4H-SiC, oxygen-scandium pair (O<sub>i</sub>–Sc<sub>Si</sub>), 4H polytype, charge +1, spin 1, on the quasi-cubic site of Si, about C1 symmetry, nucleus: Si with 4 C at 1.85 to 1.88 Å, 3.76 Å from the atom with the most spin by r2SCAN on HSE06 geometries (remark: the ground state is unsure; the isotropic part lacks core polarization) -> Si-29 contact hyperfine constant 10.2 MHz, ²⁹Si anisotropic HFCC A<sub>aniso</sub> (A∥ = A<sub>iso</sub> + 2A_aniso) -0.59 MHz
c-Si, sulfur-gold pair (S<sub>Si</sub>–Au<sub>Si</sub>), charge +1, spin 1, about C3v symmetry, nucleus: Si with 4 Si at 2.33 to 2.36 Å, 3.81 Å from the atom with the most spin, mean of 3 alike by hybrid DFT (HSE06) (remark: the ground state is unsure; the isotropic part lacks core polarization) -> Si-29 contact hyperfine constant 3.46 MHz, ²⁹Si anisotropic HFCC A<sub>aniso</sub> (A∥ = A<sub>iso</sub> + 2A_aniso) -0.41 MHz
β-Si3N4 (space group P63/m), C on Si's site next to Hf on Si's site, charge +1, spin 1/2, about C1 symmetry, nucleus: Si with 4 N at 1.70 to 1.77 Å, 3.28 Å from the atom with the most spin by PBEsol on HSE06 geometries (remark: the isotropic part lacks core polarization) -> Si-29 contact hyperfine constant 5.03 MHz, ²⁹Si anisotropic HFCC A<sub>aniso</sub> (A∥ = A<sub>iso</sub> + 2A_aniso) -0.64 MHz
quartz (SiO<sub>2</sub>) (space group #154), lithium-magnesium pair (Li<sub>i</sub>–Mg<sub>Si</sub>), charge +1, spin 1, about C2 symmetry, nucleus: Si with 4 O at 1.60 to 1.63 Å, 3.69 Å from the atom with the most spin, mean of 2 alike by PBEsol on HSE06 geometries (remark: the ground state is unsure; the isotropic part lacks core polarization) -> Si-29 contact hyperfine constant 2.43 MHz, ²⁹Si anisotropic HFCC A<sub>aniso</sub> (A∥ = A<sub>iso</sub> + 2A_aniso) -0.20 MHz